{"compound": "vitreous Hf2Si2O5N2", "system": "reaction Hf-N + H2 → Hf-H + H-N of one molecule with one Hf-N bond, one site selected for low TS energy, d(Hf–N) = 2.01 Å, attacked Hf with 3 O and 2 N neighbors, leaving N with 4 Hf, ∠Hf–N–Hf = 96°, 103°, 151° from the attacked bond", "method": "r2SCAN+rVV10", "remark": "a learned potential made the glass", "theoretical gap of the cell at Γ (before the molecule comes) [eV]": 3.14, "theoretical gap of the cell at Γ (with the molecule beside it, before it reacts) [eV]": 3.19}